First-principles data

Mo/o-Hf0.5Zr0.5O2/Mo stack in short circuit ((001)-oriented Pca2_1 film, (110)-oriented metal), 8 cation planes, ordered alloy, bcc Mo strained to the film, abrupt single-domain model, polarization relative to cubic fluorite, pointing from bottom to top, one extra H atom between cation planes 6 and 7 from the bottom, one per 79 Å², neutral cell / LDA on r2SCAN+rVV10 geometries (remark: not checked against measurements; includes a change in the film far from the defect) / uncorrected formation energy of the extra H referenced to H2 at 0 K: 0.79 eV